[rev-vdW-DF2//r²SCAN+rVV10] 5-fold site on the CrF3(01-12) surface, reaction CrCl2* + F* → Cr vacancy + CrFCl2(g) at a top Cr atom (originally bonded to 5 F), A = 1.27 nm² per surface cell (remark: not checked against measurements; a state may be metastable; includes a rearrangement of the surface; its electronic state is in doubt): desorption energy of the etch product = 4.62 eV
[r²SCAN+rVV10] GaF3(01-12) with one added GaF3 unit, reaction GaBr* + 2 F* → GaF2Br(g) at the added Ga atom (originally bonded to 6 F), 2.01 nm² cell (remark: not checked against measurements): desorption energy of the etch product = 2.86 eV
[ωB97M-V//r²SCAN+rVV10] α-AlF3(01-12), five-coordinated site, reaction Al(CH3COO)3* → Al vacancy + Al(CH3COO)3(g) at a top Al atom (originally bonded to 5 F), A = 1.92 nm² per surface cell (remark: not checked against measurements; a state may be metastable): desorption energy of the etch product = 5.73 eV
[ωB97M-V//r²SCAN+rVV10] (001) SnF4, reaction Sn(OH)* + 3 F* → Sn vacancy + SnF3(OH)(g) at a top Sn atom (originally bonded to 6 F), A = 1.65 nm² per surface cell (remark: not checked against measurements): desorption energy of the etch product = 4.49 eV
[rev-vdW-DF2//r²SCAN+rVV10] fluorinated (111)-oriented slab of bixbyite In2O3 with 3.4 × 10¹⁴ fluorine atoms per cm², reaction In(CH3COO)2* + F* → In vacancy + InF(CH3COO)2(g) at a top In atom (originally bonded to 3 O and 3 F), A = 1.78 nm² per surface cell (remark: not checked against measurements; a state may be metastable): desorption energy of the etch product = 4.57 eV
[ωB97M-V//r²SCAN+rVV10] (01-12) InF3, reaction In(N2H4)* + 3 F* → In vacancy + InF3(N2H4)(g) at a top In atom (originally bonded to 6 F), A = 1.17 nm² per surface cell (remark: not checked against measurements): desorption energy of the etch product = 4.73 eV
[RPBE//r²SCAN+rVV10] (110) ZnF2, reaction Zn(CH3COO)2* → Zn vacancy + Zn(CH3COO)2(g) at a top Zn atom (originally bonded to 5 F), A = 1.65 nm² per surface cell (remark: not checked against measurements; a state may be metastable): desorption energy of the etch product = 1.07 eV
[rev-vdW-DF2//r²SCAN+rVV10] fluorine-passivated α-Al2O3(0001) with 10.2 fluorine atoms per nm², reaction Al(NH2)2* + F* → Al vacancy + AlF(NH2)2(g) at a top Al atom (originally bonded to 3 F and 3 O), 1.37 nm² supercell with the surface rebuilt (remark: not checked against measurements; the surface has many rebuilt forms, and lower ones may exist): desorption energy of the etch product = 5.73 eV
[rev-vdW-DF2//r²SCAN+rVV10] HfF4(100) with one added HfF4 unit, reaction HfBr4* → HfBr4(g) at the added Hf atom (originally bonded to 6 F), 1.52 nm² cell (remark: not checked against measurements; a state may be metastable): desorption energy of the etch product = 1.02 eV
[ωB97M-V//r²SCAN+rVV10] amorphous SiO2 with 1.4 free OH per nm², reaction Si(HCOO)4* + 4 H* (on O) → Si vacancy holding 4 H + Si(HCOO)4(g) at a top Si atom (originally bonded to 4 O), A = 1.45 nm² per surface cell (remark: not checked against measurements; a state may be metastable; another Si also takes a fifth neighbour, which the equation doesn't show; one patch of a glass that a learned potential made; the site is in a strained three-membered ring; the surface is metastable, as it has a lower form): desorption energy of the etch product = 2.04 eV
[r²SCAN+rVV10] fluorinated monoclinic ZrO2(-111), with 18.0 F per nm², reaction Zr(CH3)4* → Zr vacancy + Zr(CH3)4(g) at a top Zr atom (originally bonded to 6 F; already out on the surface, 6.4 Å from its lattice site), in a rebuilt form of the surface, 1.33 nm² cell (remark: not checked against measurements; the surface has many rebuilt forms, and lower ones may exist; the surface is metastable, as it has a lower form): desorption energy of the etch product = 1.65 eV
[rev-vdW-DF2//r²SCAN+rVV10] bare r-TiO2(110) (r = rutile), reaction Ti(SCH3)4* + 4 H* (on O) → Ti vacancy holding 4 H + Ti(SCH3)4(g) at a top Ti atom (originally bonded to 5 O), A = 1.15 nm² per surface cell (remark: not checked against measurements; a state may be metastable; sensitive to the slab's thickness): desorption energy of the etch product = 2.73 eV